Computed values

VCo$_{2}$Se$_{4}$ (Cm, monoclinic) by DFT-r2SCAN -> elastic constant (C46) 6.3 GPa
rutile CrO$_{2}$ (P4$_{2}$/mnm, tetragonal) by r2SCAN+U -> elastic constant (C11) 308 GPa, elastic constant (C12) 226 GPa, elastic constant (C13) 164 GPa, elastic constant (C33) 489 GPa, elastic constant (C44) 137 GPa, elastic constant (C66) 236 GPa
Ni$_{16}$Zr$_{6}$Si$_{7}$ (Fm-3m, cubic) by DFT-r2SCAN -> elastic constant (C11) 363 GPa, elastic constant (C12) 126 GPa, elastic constant (C44) 104 GPa
AlFeCa$_{2}$PO$_{3}$ (P4/nmm, tetragonal) by DFT-r2SCAN -> elastic constant (C11) 199 GPa, elastic constant (C12) 107 GPa, elastic constant (C13) 55.7 GPa, elastic constant (C33) 166 GPa, elastic constant (C44) 79.2 GPa, elastic constant (C66) 125 GPa